Computed values

chlorinated monoclinic HfO2(-111) bearing 2.3 terminal Cl/nm² and 6.9 μ-Cl/nm², one impact of a neutral 25 eV Ar atom, incident along the surface normal, impact point 0.1 Å from the centre of the widest gap among the topmost atoms, path 0.14 Å from O at 0.6 Å below the top and 1.89 Å from Hf at 0.1 Å below the top, substrate at 0 K, snapshot at maximum force on the projectile
functional: PBEsol on r2SCAN geometries
remark: not checked against measurements; one trajectory, not a mean
potential energy (relative to the slab at rest and the projectile far away): 11.47 eV

α-quartz SiO2(0001) with 9.7 geminal silanols per nm², after 6.3 exchanges per nm² of OH for Cl, one impact of a neutral 25 eV Ar atom, incident along the normal, on a line that passes 1.52 Å from Cl 0.7 Å above the top and 1.33 Å from O 2.2 Å below the top, slab at 0 K, at the moment of the greatest force on the projectile
functional: r2SCAN+rVV10 on r2SCAN geometries
remark: not checked against measurements; one trajectory, not a mean
potential energy (relative to the slab at rest and the projectile far away): 9.91 eV

initially clean buckled-dimer Si(100)-p(2×2) with 13.5 F atoms added per nm², one impact of a neutral 25 eV Ne atom, θi = 0°, b = 0.72 Å from F at +1.0 Å and 1.81 Å from Si at −0.2 Å relative to the top, T_slab = 0 K, at max force on the projectile
functional: PBEsol on r2SCAN geometries
remark: not checked against measurements; one trajectory, not a mean
potential energy (relative to the slab at rest and the projectile far away): 9.09 eV